First-principles data

Formula	Space group	lab value	Theory	Result
HfSnS3	Pnma, orthorhombic	-	r²SCAN+rVV10, averaged at 300 K	average effective mass of holes 0.75 m_0
HfAsI	P3m1	-	r²SCAN+D4, averaged at 300 K	average effective mass of holes 1.28 m_0
MoO3	C2221	-	r²SCAN+D4, averaged at 300 K	average effective mass of holes 3.76 m_0
CaZn2As2	P-3m1, trigonal	-	r²SCAN, averaged at 300 K	average effective mass of holes 0.33 m_0
gallium monoselenide	P2/m, monoclinic	GaSe (phase not stated): hole mass 0.5 m_e (density-of-states, approximate value, p-type, Hall constant)	r²SCAN+rVV10, averaged at 300 K	average effective mass of holes 0.95 m_0
stannous iodide	P-3m1, trigonal	-	r²SCAN, averaged at 300 K	average effective mass of holes 0.79 m_0
Mg2P2Se6	P-31m, trigonal	-	r²SCAN+rVV10, averaged at 300 K	average effective mass of holes 0.77 m_0
thortveitite-type Sc2Ge2O7	C2/m	-	a calculation of effective masses (r²SCAN on HSE06's structure, without spin-orbit coupling)	average effective mass of holes 7.01 m_0; electron effective mass for density of states calculations 2.78 m_0; electron effective mass in the lightest direction 1.75 m_0; maximum directional electron effective mass 3.76 m_0; energy separation to the next conduction band at the CBM 0.53 eV; density of states effective mass of holes m_dh 13.25 m_0
antimony telluride iodide	C2/m, monoclinic	-	r²SCAN, averaged at 300 K	average effective mass of holes 0.75 m_0
Tl6Si2O7	R-3, rhombohedral	-	r²SCAN, averaged at 300 K	average effective mass of holes 2.88 m_0
NbSeBr	R3m, rhombohedral	-	r²SCAN+D4, averaged at 300 K	average effective mass of holes 1.16 m_0
AgSbI4	P2/m, monoclinic	-	r²SCAN+rVV10, averaged at 300 K	average effective mass of holes 1.27 m_0
Li8GeO6	Cm, monoclinic	-	a calculation of effective masses (r²SCAN on HSE06's structure, without spin-orbit coupling)	average effective mass of holes 5.96 m_0; electron effective mass for density of states calculations 0.60 m_0; electron effective mass in the lightest direction 0.55 m_0; maximum directional electron effective mass 0.67 m_0; energy separation to the next conduction band at the CBM 3.25 eV; density of states effective mass of holes m_dh 11.06 m_0
Ag3PSe4	Pmn21, orthorhombic	-	r²SCAN, averaged at 300 K	average effective mass of holes 1.14 m_0
Sc2CBr2	P-3m1, trigonal	-	a calculation of effective masses (r²SCAN on HSE06+D3's structure, without spin-orbit coupling)	average effective mass of holes 1.04 m_0; electron effective mass for density of states calculations 1.97 m_0; r2SCAN electron effective mass m_n* (minimum over directions) 0.42 m_0; maximum directional electron effective mass 3.09 m_0; energy separation to the next conduction band at the CBM 3.26 eV; density of states effective mass of holes m_dh 2.06 m_0
Sr2HfSnO6	P21/c	-	r²SCAN, averaged at 300 K	average effective mass of holes 2.88 m_0
BaPb2P2	P63/mmc	-	r²SCAN+rVV10, averaged at 300 K	average effective mass of holes 0.23 m_0
CdGeSiO5	C2/c, monoclinic	-	a calculation of effective masses (r²SCAN on HSE06's structure, without spin-orbit coupling)	average effective mass of holes 3.83 m_0; electron effective mass for density of states calculations 0.33 m_0; electron effective mass in the lightest direction 0.29 m_0; maximum directional electron effective mass 0.38 m_0; energy separation to the next conduction band at the CBM 3.14 eV; density of states effective mass of holes m_dh 7.38 m_0
caesium cyanide	R3m, rhombohedral	-	r²SCAN+rVV10, averaged at 300 K	average effective mass of holes 2.27 m_0
SrMg5As4	P2/m, monoclinic	-	r²SCAN+rVV10, without spin-orbit coupling, averaged at 300 K	average effective mass of holes 0.71 m_0
Tl2HgSnS4	I-42m, tetragonal	-	r²SCAN, averaged at 300 K	average effective mass of holes 0.74 m_0
LaYO2Te	Cmcm, orthorhombic	-	r²SCAN, averaged at 300 K	average effective mass of holes 0.54 m_0
Ga4Al2O9	P-3c1, trigonal	-	r²SCAN, averaged at 300 K	average effective mass of holes 2.46 m_0
HgInAlS4	I-4	-	r²SCAN, averaged at 300 K	average effective mass of holes 1.77 m_0